Calculated properties

atom of molybdenum in place of titanium at the coherent boundary between the (001) face of C54 TiSi₂ and the O-terminated (0001) face of α-quartz SiO₂, substitution for Ti, distance to interface plane 1.3 Å, 1 solute/0.59 nm², 1:1 surface cells, twisted by 0.1°, SiO₂ strained by -2.9% and -3.4% in plane, shortest axis a and longest c by r²SCAN (remark: not checked against measurements; an idealized interface, with no sites tried inside the SiO2) → solute binding energy relative to a substitutional site in bulk TiSi₂, negative if bound 0.23 eV
the reaction SiICH2CHCH2* → CH2CHCH2* + SiI* on Ni/Si-terminated NiSi(010) (axes b < a < c) by r²SCAN+rVV10//rev-vdW-DF2 (remark: the same calculation in rev-vdW-DF2 missed its lab check; the saddle has no imaginary mode on a rigid slab; the barrier may be too low, as DFT didn't follow the whole path) → forward barrier E_a,fwd, referenced to the adsorbed reactant 1.19 eV
fluorinated bixbyite In₂O₃(111), F areal density 3.4 × 10¹⁴ cm⁻², ligand transfer F* + Ga(NMe2)3 → NMe2* + GaF(NMe2)2, which hands NMe2 to a top In atom (originally bonded to 3 O and 3 F), periodic surface cell, 1.78 nm² in area by RPBE//r²SCAN+rVV10 (remark: not checked against measurements; the reagent may bind far more strongly at the surface's O) → E_ads of the reactant prior to reaction (more negative = stronger binding) -0.40 eV
gaseous AlMe2(StBu), name: (tert-butanethiolato)dimethylaluminium by binary-encounter-Bethe (BEB) theory on G0W0 levels//ωB97X-D3(BJ) (remark: not checked against measurements) → k_ion (Maxwellian electrons, k_BT = 2 eV) 7.8e-16 m³/s, k_ion (Maxwellian electrons, k_BT = 3 eV) 6e-15 m³/s, k_ion (Maxwellian electrons, k_BT = 5 eV) 3.8e-14 m³/s, k_ion (Maxwellian electrons, k_BT = 10 eV) 1.9e-13 m³/s
bare (101̄0) surface of AlN, etch step *NH2 + *NH → *N + NH3(g) (NH3 forming from NH2 and a neighbouring NH; once the site has reacted with 3 HBr), simulation box with 0.93 nm² in-plane area by HSE06-D3(BJ)//r²SCAN+rVV10 (remark: not checked against measurements; the initial surface may have a lower form) → activation energy barrier 3.23 eV, E_a,rev (from adsorbed products) 0.37 eV
AlAs₈Ga₇ (F4̄3m), Y substitutional on Al, ordered phase of the alloy by r²SCAN with HSE06 band edges → only stable charge state 0.00 e
a Ga vacancy near the interface of HfO2 on GaN(0001), 0.9 Å into the GaN from interface 1, the Ga face, (0001), of GaN against HfO2, at a site bonded to 3 N + 1 O by HSE06 (remark: one site in one model; shallow levels aren't counted; the defect moves or rebonds away from this site; includes a wider rearrangement of the stack) → equilibrium charge state with E_F = E_VBM of GaN 4 e, thermodynamically stable charge state at E_F = E_CBM in GaN -3 e
AlSc (Pm3̄m), sulfur trapped by the scandium vacancy, S coordinated by 7 Sc and 3 Al, one Al displaced from its site onto the Sc sublattice, vacancy formation energy included, S referenced to S₂ gas and removed Sc to elemental Sc by r²SCAN+rVV10 on rescaled r²SCAN geometries (remark: not checked against measurements) → heat of solution without zero-point correction -0.48 eV, energy of dissolution (r2SCAN ZPVE included) -0.46 eV